compound & space group & case & theory & lowest zone-centre optic mode frequency (negative when imaginary) [cm-1] \\
\hline
Y2BiO2 & I4/mmm & - & DFT-LDA & 64.28 \\
HfTiO4 & P21/c & - & PET-MAD-S 1.6 (machine-learned potential) & -150.2 \\
GeSn₂N₄ & I-42d & - & r2SCAN+rVV10 & 83.95 \\
BaSrZr2O6 & I-42m & - & SevenNet-l3i5 (machine-learned potential) & -63.51 \\
tantalum diselenide & - & freestanding sheet & DFT-LDA & 155.3 \\
MnFeNi₆ intermetallic & P4/mmm & - & PET-OMat-S (machine-learned potential) & 156.5 \\
Ni₂InSn intermetallic & Fm-3m & - & PET-OMat-S (machine-learned potential) & 90.98 \\
potassium cerium titanium oxide (KCeTiO₄) & P4/nmm & - & MACE-MPA-0 (machine-learned potential) & 49.66 \\
molybdenum tungsten oxide (MoWO₆) & P4/mmm & +1% biaxial strain in the (001) plane & GGA-PBE & -409.6 \\
strontium copper oxide (SrCu₂O₃) & Cmmm & at 3 GPa & PET-OMat-S (machine-learned potential) & 104.2 \\
lead strontium hafnium oxide (PbSrHf₂O₆) & P4mm & - & r²SCAN & -78.08 \\
YNiBi & F-43m & on the lattice of YPtBi & BLYP & 84.14 \\